First-principles data

- OH-terminated α-cristobalite SiO2(101) bearing 4.9 single Si–OH groups per square nanometer, surface O atom (bonded to H and Si, and to Zr of the adsorbate; level with the adsorbate-free surface's top heavy atom) beside the adsorbed product of the step Zr-O-H* + HfCl4 → Zr-O-HfCl3* + HCl (earlier: ZrCl4 binds at O-H and loses Cl as HCl, then H2O replaces the grafted group's Cl with OH, releasing HCl (three times)), θ = 0.61 nm⁻²: r²SCAN on r²SCAN+rVV10 geometries (remark: the product may have lower forms) ground-state Bader charge of O -1.47 e, Bader charge on O in the core-hole state, including the charge of the hole -0.89 e